Formula  Symmetry  System  Functional  Remark  Result  observed
AlAsGa<sub>2</sub>Se<sub>3</sub>  Cm  (010) slab, top layer AlAsGa2Se3, then AlAsGa2Se3, from the bulk band edges  HSE06  -  ionization energy 5.61 eV  -
MoW  Fd-3m  (110) slab, top layer MoW, then MoW  r2SCAN  -  surface energy γ 3.28 J/m^2  -
BaGe<sub>2</sub>Mg<sub>2</sub>  I4/mmm  dilute Rh solute  r2SCAN  it replaces Ge; with a chemical potential of -0.59 eV for the replaced atom  solution energy relative to the elemental solute -0.46 eV  -
In<sub>6</sub>Mg<sub>5</sub>Sn  Immm  (001) slab, top layer MgIn<sub>2</sub>Sn, then Mg  r2SCAN  -  E<sub>vac</sub> − E<sub>F</sub> 4.12 eV  -
AsCs<sub>3</sub>S<sub>4</sub>  Pnma  holmium replacing cesium, 8d: 0.04, 0.54, 0.3  r2SCAN+rVV10 with HSE06 band edges  further charges may be stable  unpaired electron count excluding 4f shells at charge +2 0.00; unpaired electron count excluding 4f shells at charge +1 1; unpaired electron count excluding 4f shells at charge 0 0.00  -
CdTe<sub>0.629</sub>S<sub>0.371</sub>  F-43m  random alloy  r2SCAN+rVV10  -  E<sub>form</sub> -0.59 eV/atom  -
GeMgSr  Pnma  -  r2SCAN with HSE06 band edges  -  Fermi-level limit for hole doping measured upward from the top of the valence band -0.98 eV; n-type doping limit (E<sub>CBM</sub> − E<sub>F</sub>) -0.48 eV  -
Cd<sub>2</sub>Mg<sub>2</sub>SeTe<sub>3</sub>  C2  vacant selenium site  r2SCAN+rVV10 with HSE06 band edges  -  ZPL energy for hole capture by the +1 charge state 1.45 eV; Franck–Condon shift for hole capture at charge +1 1.00 eV; average phonon energy ⟨ħω⟩ for hole trapping at a defect of charge +1 14 meV; lower limit on the Huang–Rhys factor for hole capture by a center of charge +1 69.9; classical barrier ΔE<sub>b</sub> for non-radiative hole capture in the +1 charge state 0.05 eV  -
N<sub>4</sub>Sr<sub>3</sub>W  Pmn2<sub>1</sub>  nitrogen self-interstitial  r2SCAN with HSE06 band edges  -  E(1+/0) - E<sub>VBM</sub> 0.75 eV; donor ionization energy (1+/0) 2.38 eV; acceptor ionization energy (0/1-) 1.85 eV; E<sub>CBM</sub> - E(0/1-) 1.27 eV  -
GaN  -  cadmium replacing gallium complexed with silicon replacing gallium  HSE06  -  E(1+/0) - E<sub>VBM</sub> 0.10 eV; donor ionization energy (1+/0) 3.10 eV  -
H<sub>3</sub>O<sub>8</sub>VY<sub>3</sub>  P2<sub>1</sub>/m  (10-1) slab, top layer Y, then O<sub>3</sub>H<sub>2</sub>  r2SCAN+U  -  occupied surface-state energy relative to the VBM 0.33 eV; isotropic surface stress f (tensile positive) 0.8 N/m  -
AuCsTe  Pmma  (012) slab, top layer Te, then Cs, from the bulk band edges  HSE06  -  ionization energy 4.71 eV  -
Ag<sub>2</sub>BeGeS<sub>4</sub>  I-4  vacant germanium site, optimal growth conditions for forming the defect  r2SCAN with HSE06 band edges  further charges may be stable  defect formation energy ΔH<sub>D</sub>,q (q = +2, E<sub>F</sub> = E<sub>V</sub>) 0.74 eV; defect formation energy ΔH<sub>D</sub>,q (q = +1, E<sub>F</sub> = E<sub>V</sub>) 1.59 eV; defect formation energy ΔH<sub>D</sub>,q (q = 0, E<sub>F</sub> = E<sub>V</sub>) 2.40 eV; defect formation energy ΔH<sub>D</sub>,q (q = -1, E<sub>F</sub> = E<sub>V</sub>) 3.93 eV; defect formation energy ΔH<sub>D</sub>,q (q = -2, E<sub>F</sub> = E<sub>V</sub>) 5.55 eV; defect formation energy ΔH<sub>D</sub>,q (q = -3, E<sub>F</sub> = E<sub>V</sub>) 7.96 eV  -
BaO<sub>7</sub>Te<sub>2</sub>Zn  Ama2  hydrogen at an interstitial site  r2SCAN with HSE06 band edges  -  N<sub>unpaired</sub> (q = +1) 0.00; N<sub>unpaired</sub> (q = 0) 1; N<sub>unpaired</sub> (q = -1) 0.00  -
BaZn(CO3)F2  P63/m  S on F's site  r2SCAN with HSE06 band edges  further charges may be stable  spectral width of the emission at room temperature (e⁻ capture, initial q = 0) 0.65 eV  -
In<sub>2</sub>O<sub>5</sub>Ra<sub>2</sub>  Ima2  radium-on-indium antisite defect, 4b site (0.25, 0.56, 0.02), under growth conditions most favorable to the defect  r2SCAN with HSE06 band edges  further charges may be stable  defect formation energy ΔH<sub>D</sub>,q (q = 0, E<sub>F</sub> = E<sub>V</sub>) 1.57 eV; defect formation energy ΔH<sub>D</sub>,q (q = -1, E<sub>F</sub> = E<sub>V</sub>) 2.77 eV  -
HfO<sub>4</sub>Zr  P-1  vacant oxygen site, crystallographic site 2i, (x, y, z) = (0.43, 0.17, 0.34)  r2SCAN with HSE06 band edges  further charges may be stable  ZPL energy for hole capture by the +1 charge state 3.48 eV; Franck–Condon shift for hole capture at charge +1 1.08 eV; average phonon energy ⟨ħω⟩ for hole trapping at a defect of charge +1 51 meV; lower limit on the Huang–Rhys factor for hole capture by a center of charge +1 21.0; classical barrier ΔE<sub>b</sub> for non-radiative hole capture in the +1 charge state 1.32 eV; emission peak energy for radiative hole capture in charge state +1 2.39 eV  -
Ba<sub>4</sub>NP  P2/m  -  r2SCAN+rVV10  -  nearest-neighbour Ba–N distance 2.77 angstrom; nearest-neighbour Ba–P distance 3.09 angstrom  -
Al<sub>20</sub>LaV<sub>2</sub>  Fd-3m  (111) slab, top layer 3 Al, then VAl<sub>3</sub>  r2SCAN  -  E<sub>vac</sub> − E<sub>F</sub> 4.33 eV  -
orthorhombic perovskite CaHfO<sub>3</sub>  -  (001) slab, top layer 2 O, then O, from the bulk band edges  r2SCAN  -  ionization energy 6.38 eV  -
Ag  -  -  r2SCAN  -  calculated bandgap energy 0.00 eV  band gap 0 eV (a metal, no gap)
chalcopyrite AsGa<sub>2</sub>P  -  vacant arsenic site  r2SCAN with HSE06 band edges  further charges may be stable  E(3+/1+) - E<sub>VBM</sub> 0.02 eV; E<sub>CBM</sub> - E(3+/1+) 2.03 eV; E(1+/1-) - E<sub>VBM</sub> 0.94 eV; E<sub>CBM</sub> - E(1+/1-) 1.11 eV; E(1-/2-) - E<sub>VBM</sub> 1.67 eV; E<sub>CBM</sub> - E(1-/2-) 0.39 eV  -
BaMo3O10  P21/c  Y on Ba's site  r2SCAN with HSE06 band edges  further charges may be stable  luminescence band width at room temperature for capture of a hole by the defect with charge 0 0.62 eV  -
AsIn  -  sodium at an interstitial site, optimal growth conditions for forming the defect  r2SCAN+rVV10 with HSE06 band edges  -  defect formation energy ΔH<sub>D</sub>,q (q = +1, E<sub>F</sub> = E<sub>V</sub>) -0.11 eV; defect formation energy ΔH<sub>D</sub>,q (q = 0, E<sub>F</sub> = E<sub>V</sub>) 0.32 eV  -
Hf<sub>2</sub>Ni<sub>12</sub>P<sub>7</sub>  P-6  neutral vacant hafnium site, 1d (1/3, 2/3, z) with z = 0.5, Hf-rich chemical potentials  r2SCAN  -  E<sub>f</sub> 2.59 eV  -
RbTl2F3  Pmc21  -  HSE06  -  calculated monolayer energy gap 4.00 eV  -
OZn  -  sodium replacing zinc complexed with a vacant zinc site  PBE0  -  E(2-/3-) - E<sub>VBM</sub> 2.21 eV  -
Ge<sub>4</sub>Mo<sub>3</sub>Sc<sub>2</sub>  Pnma  (001) slab, top layer a half layer of Mo, then 2 Ge, Ge, Mo<sub>2</sub>Ge, 2 Sc, 2 Sc, Mo<sub>2</sub>Ge, Ge, 2 Ge, 2 Mo and 2 Ge  r2SCAN  -  vertical relaxation of surface molybdenum (negative towards the centre of the slab) -0.39 angstrom  -
GeTe<sub>4</sub>Y<sub>4</sub>  C2/m  -  r2SCAN+rVV10 with HSE06 band edges  -  Fermi-level limit for hole doping measured upward from the top of the valence band 0.22 eV; n-type doping limit (E<sub>CBM</sub> − E<sub>F</sub>) -1.08 eV  -
Sc5Sn3Si  P63/mcm  (10-10) surface, ending in Sn over Sc  r2SCAN  -  surface energy γ 1.19 J/m^2  -
As<sub>4</sub>Ca<sub>3</sub>Cu<sub>2</sub>Zn<sub>2</sub>  P-3m1  (01-13) slab, top layer Zn, then As  r2SCAN  -  vertical relaxation of surface zinc (negative towards the centre of the slab) -0.51 angstrom  -
Ag<sub>2</sub>La<sub>2</sub>O<sub>2</sub>SeTe  P4mm  nitrogen replacing tellurium  r2SCAN with HSE06 band edges  -  E(1+/1-) - E<sub>VBM</sub> 0.53 eV; E<sub>CBM</sub> - E(1+/1-) 1.52 eV  -